DFT results

Within r2SCAN, Sr2ZnO3 (Immm) is found to have a ΔEf of -2.45 eV atom⁻¹.
Na8AuHg2 (C2/m, #12) was studied in r2SCAN, where its ΔEf equals -0.18 eV atom⁻¹.
CrTa2O5N (P1) was studied in r²SCAN+U, where its ΔEf equals -2.62 eV atom⁻¹.
BaGd2CuO5 (Pnma, #62) was studied in r2SCAN, where its ΔEf equals -2.91 eV atom⁻¹.
Within r²SCAN+rVV10, Li4GaBr5 (P3m1, #156) is found to have a ΔEf of -1.44 eV atom⁻¹.
Na4Pu3HfS8 (R-3m) was studied in r2SCAN, where its ΔEf equals -1.87 eV atom⁻¹.
La2Pd3Cu2 (Cmcm, #63) was studied in r2SCAN, where its ΔEf equals -0.58 eV atom⁻¹.
Within r²SCAN+rVV10, C9H4CoN2O4 (P21/c, #14) is found to have a ΔEf of -0.41 eV atom⁻¹.
Within r2SCAN, Rb3ErNb2O8 (P-3m1) is found to have a ΔEf of -2.85 eV atom⁻¹.
CaMg3Rh (P21/m, #11) was studied in r2SCAN, where its ΔEf equals -0.26 eV atom⁻¹.
Tl2MnCr2Se6 (C2/m, #12) was studied in r2SCAN, where its ΔEf equals -0.72 eV atom⁻¹.
MgRh2Ir (Imm2) was studied in r2SCAN, where its ΔEf equals -0.27 eV atom⁻¹.